Simulation summary

At the r2SCAN+rVV10 + harmonic transition-state theory on rescaled rev-vdW-DF2 geometries and vibrations level, H in-diffusion at Si/Ti-terminated TiSi(210) (axes b < c < a, 1.0 H atoms/nm², from its most stable site on the surface to that up to 2.15 Å deep, no tunneling) (remark: not checked against measurements) shows a base-10 logarithm of the rate constant in s⁻¹ at 200 °C of 7.1, a base-10 logarithm of the rate constant in s⁻¹ at 300 °C of 8.1 and a base-10 logarithm of the rate constant in s⁻¹ at 400 °C of 8.9. According to transition-state theory on r2SCAN+rVV10, the reaction Si-O + HBr → Si-Br + H-O of one molecule with one Si-O bond in amorphous SiO2 structure of typical density obtained via bond-switching moves (representative scissile bond of 1.6 Å, attacked Si center 4-fold coordinated by O, departing O 2-fold by Si with a bond angle of 147°) (remark: not checked against measurements; the glass is a bond-switching model; may be several orders of magnitude too high; the highest of 3 saddles; the attacked bond doesn't fully break; a higher saddle may lie on the way; no tunnelling or back reaction) has a log10(k/s⁻¹) at 25 °C, with the molecule already next to the bond of -21.7 and a lg r at 25 °C (reaction frequency r per bond in s⁻¹, gas uptake equilibrated at 1 bar) of -30.1. At the transition-state theory on r2SCAN+rVV10 level, the reaction Hf-O + H2 → Hf-H + H-O of one molecule with one Hf-O bond in vitreous HfAl2O5 (for one 2.09 Å bond chosen for a low-energy transition state, attacked Hf bonded to 6 O, leaving O bonded to 2 Al and 1 Hf at 99° and 111° to that bond) (remark: not checked against measurements; a learned potential made the glass; other bonds change too; the search is unsure in glasses with a metal; includes the molecule's move from another atom, where it may react more easily; rough, as the saddle's unstable mode wasn't resolved; the attacked bond doesn't fully break; no tunnelling or back reaction) shows a log10(k/s⁻¹) at 400 °C, with the molecule already next to the bond of 8.2 and a log10(k/s⁻¹) at 900 °C, with the molecule already next to the bond of 9.7. According to BEEF-vdW + harmonic transition-state theory on rescaled rev-vdW-DF2 geometries and vibrations, H penetration into Mo(111) (15.5 H atoms per nm² adsorbed (8 per cell), weakest-bound atom only, from the most stable surface site to the most stable site no deeper than 2.15 Å, remaining H left on the surface, over-the-barrier only) (remark: not checked against measurements; a lower route may have been missed; rough, as the saddle is mainly a motion of other atoms) has a base-10 logarithm of the rate constant in s⁻¹ at 200 °C of 3.3, a base-10 logarithm of the rate constant in s⁻¹ at 300 °C of 5.0 and a base-10 logarithm of the rate constant in s⁻¹ at 400 °C of 6.2. According to BEEF-vdW + harmonic transition-state theory on rescaled rev-vdW-DF2 geometries and vibrations, O diffusion toward the bulk at the tetragonal WSi2(112) surface with Si termination (θ_O = 4.8 nm⁻² (4 atoms/cell), least-bound atom, IS: lowest subsurface minimum at depth ≤ 2.15 Å, FS: lowest minimum at depth 2.15–4.3 Å, rest of the adlayer still adsorbed) (remark: not checked against measurements; a lower route may have been missed) has a base-10 logarithm of the rate constant in s⁻¹ at 200 °C of -15.0, a base-10 logarithm of the rate constant in s⁻¹ at 300 °C of -10.1 and a base-10 logarithm of the rate constant in s⁻¹ at 400 °C of -6.7. According to r2SCAN+rVV10 + harmonic transition-state theory on rescaled rev-vdW-DF2 geometries and vibrations, F in-diffusion at Al/Co-terminated CoAl(110) (the most weakly bound atom of an adsorbed layer of 10.3 F atoms/nm² (7 per cell), with the others left on the surface, from its most stable site on the surface to that 2.15 to 4.3 Å deep) (remark: not checked against measurements; the slab may have a lower magnetic state; magnetic, but relaxed without spin; metastable, as a structure with another adatom moved lies lower; the saddle leads to a state with another adatom moved) has a base-10 logarithm of the rate constant in s⁻¹ at 200 °C of -34.3, a base-10 logarithm of the rate constant in s⁻¹ at 300 °C of -26.1 and a base-10 logarithm of the rate constant in s⁻¹ at 400 °C of -20.4. According to r2SCAN+rVV10 + harmonic transition-state theory on rescaled rev-vdW-DF2 geometries and vibrations, outward sulfur transport at the TiSi2(111) surface (C54 phase, Si termination) (lattice constants a < b < c, 1.5 S per nm², outward diffusion, most stable site up to 2.15 Å deep to most stable site on the surface) (remark: not checked against measurements; the clean surface is partly reconstructed; a host atom moved far off its site; metastable, as a structure with a displaced host atom lies lower; the saddle leads to a state with a displaced host atom) has a base-10 logarithm of the rate constant in s⁻¹ at 200 °C of 8.8, a base-10 logarithm of the rate constant in s⁻¹ at 300 °C of 9.5 and a base-10 logarithm of the rate constant in s⁻¹ at 400 °C of 10.0. According to transition-state theory on r2SCAN+rVV10, the reaction Si-O + HBr → Si-Br + H-O of one molecule with one Si-O bond in a-SiO2 (1 OH per 6 Si, Si36O75H6 supercell) (representative scissile bond of 1.61 Å, attacked Si center 4-fold coordinated by O, departing O 2-fold by Si with a bond angle of 170°) (remark: not checked against measurements; the glass is a bond-switching model; may be several orders of magnitude too high; rough, as the saddle's unstable mode wasn't resolved; the attacked bond doesn't fully break; a higher saddle may lie on the way; no tunnelling or back reaction) has a log10(k/s⁻¹) at 25 °C, with the molecule already next to the bond of -24.2 and a lg r at 25 °C (reaction frequency r per bond in s⁻¹, gas uptake equilibrated at 1 bar) of -28.3. At the RPBE + harmonic transition-state theory on rescaled rev-vdW-DF2 geometries and vibrations level, O diffusion into the Si-terminated NbSi2(10-12) surface (initial state: most stable surface site, final state: most stable subsurface site down to 2.15 Å, moving atom: the most weakly adsorbed of 10 O per cell (9.8 nm⁻²), others remain adsorbed) (remark: not checked against measurements; the layer reconstructs the surface, and other reconstructions may be lower; metastable, as a structure with one of the layer's atoms under the surface lies lower; the saddle leads to a state with another adatom moved) shows a base-10 logarithm of the rate constant in s⁻¹ at 200 °C of -10.2, a base-10 logarithm of the rate constant in s⁻¹ at 300 °C of -6.2 and a base-10 logarithm of the rate constant in s⁻¹ at 400 °C of -3.3. At the r2SCAN+rVV10 + harmonic transition-state theory on rescaled rev-vdW-DF2 geometries and vibrations level, inward diffusion of S at the Si-terminated MnP-type RhSi(011) surface (axes b < a < c, 1.3 S atoms/nm², from its most stable site on the surface to that up to 2.15 Å deep) (remark: not checked against measurements; rough, as the saddle is mainly a motion of other atoms; the saddle leads to a state with a displaced host atom) shows a base-10 logarithm of the rate constant in s⁻¹ at 200 °C of -31.8, a base-10 logarithm of the rate constant in s⁻¹ at 300 °C of -24.0 and a base-10 logarithm of the rate constant in s⁻¹ at 400 °C of -18.6. According to rev-vdW-DF2 + harmonic transition-state theory, C in-diffusion at Si/Ti-terminated Ti5Si3(0001) (2.1 C atoms/nm², from the lowest-energy site within 2.15 Å below the surface to the lowest-energy site at a depth of 2.15–4.3 Å) (remark: not checked against measurements) has a base-10 logarithm of the rate constant in s⁻¹ at 200 °C of -25.2, a base-10 logarithm of the rate constant in s⁻¹ at 300 °C of -18.5 and a base-10 logarithm of the rate constant in s⁻¹ at 400 °C of -13.8. According to RPBE + harmonic transition-state theory on rescaled rev-vdW-DF2 geometries and vibrations, inward diffusion of S at the Si-terminated Mo3Si(110) surface (1.5 S atoms/nm², from its most stable site up to 2.15 Å deep to that 2.15 to 4.3 Å deep) (remark: not checked against measurements; a host atom moved far off its site; metastable, as a structure with a displaced host atom lies lower) has a base-10 logarithm of the rate constant in s⁻¹ at 200 °C of -14.2, a base-10 logarithm of the rate constant in s⁻¹ at 300 °C of -9.6 and a base-10 logarithm of the rate constant in s⁻¹ at 400 °C of -6.3. At the BEEF-vdW + harmonic transition-state theory on rescaled rev-vdW-DF2 geometries and vibrations level, inward diffusion of F at the Co/Si-terminated CoSi2(110) surface (the most weakly bound atom of an adsorbed layer of 9.9 F atoms/nm² (8 per cell), with the others left on the surface, from its most stable site on the surface to that up to 2.15 Å deep) (remark: not checked against measurements; the shallow and deep sites lie at nearly one depth; the layer reconstructs the surface, and other reconstructions may be lower; metastable, as a structure with a displaced host atom lies lower; the saddle leads to a state with another adatom moved) shows a base-10 logarithm of the rate constant in s⁻¹ at 200 °C of -23.9, a base-10 logarithm of the rate constant in s⁻¹ at 300 °C of -17.6 and a base-10 logarithm of the rate constant in s⁻¹ at 400 °C of -13.2. At the r2SCAN+rVV10 + harmonic transition-state theory on rescaled rev-vdW-DF2 geometries and vibrations level, S diffusion into the Al-terminated Al3Ta(110) surface (S at 1.4 atoms/nm², initial state the most stable surface site, final state the most stable site 2.15–5 Å beneath the surface) (remark: not checked against measurements; the saddle leads to a state with a displaced host atom) shows a base-10 logarithm of the rate constant in s⁻¹ at 200 °C of -59.2, a base-10 logarithm of the rate constant in s⁻¹ at 300 °C of -46.6 and a base-10 logarithm of the rate constant in s⁻¹ at 400 °C of -37.8. At the BEEF-vdW + harmonic transition-state theory on rescaled rev-vdW-DF2 geometries and vibrations level, inward F diffusion at the RuSi(110) surface (CsCl structure, Ru/Si termination) (the most weakly bound atom of an adsorbed layer of 5.5 F atoms/nm² (4 per cell), with the others left on the surface, from its most stable site on the surface to that 2.15 to 4.3 Å deep) (remark: not checked against measurements; metastable, as a structure with another adatom moved lies lower; a lower route may have been missed; a lower minimum on the outer side makes the barrier from there higher; the saddle leads to a state with a displaced host atom; the saddle leads to a state with another adatom moved) shows a base-10 logarithm of the rate constant in s⁻¹ at 200 °C of -40.1, a base-10 logarithm of the rate constant in s⁻¹ at 300 °C of -31.1 and a base-10 logarithm of the rate constant in s⁻¹ at 400 °C of -24.7. According to transition-state theory on r2SCAN+rVV10, the reaction Si-H + CH3OH → Si-OCH3 + H2 of one molecule with one Si-H bond in hydrogenated amorphous silicon-carbon alloy (a-SiC:H) with 42 at.% H (model composition Si40C44H60) (at one 1.5 Å bond picked for a low transition state and for a low product, with the attacked Si bonded to 1 H and 3 C, and the leaving H to 1 Si) (remark: not checked against measurements; the glass is a bond-switching model; may be several orders of magnitude too high; no tunnelling or back reaction) has a log10(k/s⁻¹) at 25 °C, with the molecule already next to the bond of -12.1 and a lg r at 25 °C (reaction frequency r per bond in s⁻¹, gas uptake equilibrated at 1 bar) of -17.9. According to rev-vdW-DF2 + harmonic transition-state theory, H outdiffusion at Ir(211) (stepped surface) (H adlayer of 15.1 atoms nm⁻² (11 per cell), least tightly bound atom moving from its most stable site in the top 2.15 Å back to the most stable site on the surface, others staying on the surface, no tunneling) (remark: not checked against measurements; a lower route may have been missed; almost no barrier, so only a formal rate) has a base-10 logarithm of the rate constant in s⁻¹ at 200 °C of 12.5, a base-10 logarithm of the rate constant in s⁻¹ at 300 °C of 12.6 and a base-10 logarithm of the rate constant in s⁻¹ at 400 °C of 12.7. According to r2SCAN+rVV10 + harmonic transition-state theory on rescaled rev-vdW-DF2 geometries and vibrations, inward N transport at the spin-polarized, ferromagnetic Ni(111) surface (N coverage 2.1 × 10¹⁴ cm⁻², on-surface → subsurface (to 2.15 Å depth), lowest-energy site for each) (remark: the same calculation in rev-vdW-DF2 missed its lab check) has a base-10 logarithm of the rate constant in s⁻¹ at 200 °C of -0.2, a base-10 logarithm of the rate constant in s⁻¹ at 300 °C of 2.1 and a base-10 logarithm of the rate constant in s⁻¹ at 400 °C of 3.8. At the BEEF-vdW + harmonic transition-state theory on rescaled rev-vdW-DF2 geometries and vibrations level, Cl in-diffusion at Al/Ru-terminated RuAl(110) (Cl at 1.3 atoms/nm², initial state the most stable surface site, final state the most stable site 2.15–4.3 Å beneath the surface) (remark: not checked against measurements; the saddle leads to a state with a displaced host atom) shows a base-10 logarithm of the rate constant in s⁻¹ at 200 °C of -61.3, a base-10 logarithm of the rate constant in s⁻¹ at 300 °C of -48.5 and a base-10 logarithm of the rate constant in s⁻¹ at 400 °C of -39.5. At the rev-vdW-DF2 + harmonic transition-state theory level, O outdiffusion at Rh(211) (stepped surface) (adsorbed oxygen at 5.6 atoms per nm² (4 per cell), only the most loosely bound atom below the surface, moving from its most favorable site between 2.15 and 4.3 Å deep to the most favorable one at most 2.15 Å deep) (remark: not checked against measurements) shows a base-10 logarithm of the rate constant in s⁻¹ at 200 °C of 1.2, a base-10 logarithm of the rate constant in s⁻¹ at 300 °C of 3.3 and a base-10 logarithm of the rate constant in s⁻¹ at 400 °C of 4.8. According to r2SCAN+rVV10 + harmonic transition-state theory on rescaled rev-vdW-DF2 geometries and vibrations, outward diffusion of B at the Cu(100) surface (1.7 B atoms/nm², from its most stable site 2.15 to 4.3 Å deep to that up to 2.15 Å deep) (remark: not checked against measurements; a whole plane shifted sideways, so it may depend on the slab's size) has a base-10 logarithm of the rate constant in s⁻¹ at 200 °C of 6.3, a base-10 logarithm of the rate constant in s⁻¹ at 300 °C of 7.5 and a base-10 logarithm of the rate constant in s⁻¹ at 400 °C of 8.3. At the transition-state theory on r2SCAN+rVV10 level, the reaction Al-O + H2 → Al-H + H-O of one molecule with one Al-O bond in vitreous Al3O3N (for one typical Al–O bond of length 1.76 Å, Al bound to 2 O and 2 N, departing O bound to 3 Al, Al–O–Al angles of 93° and 137° to this bond) (remark: not checked against measurements; a learned potential made the glass; other bonds change too; the search is unsure in glasses with a metal; the attacked bond doesn't fully break; no tunnelling or back reaction) shows a log10(k/s⁻¹) at 400 °C, with the molecule already next to the bond of 0.2, a lg r at 400 °C (reaction frequency r per bond in s⁻¹, gas uptake equilibrated at 1 bar) of -11.5, a log10(k/s⁻¹) at 900 °C, with the molecule already next to the bond of 5.6 and a lg r at 900 °C (reaction frequency r per bond in s⁻¹, gas uptake equilibrated at 1 bar) of -3.9.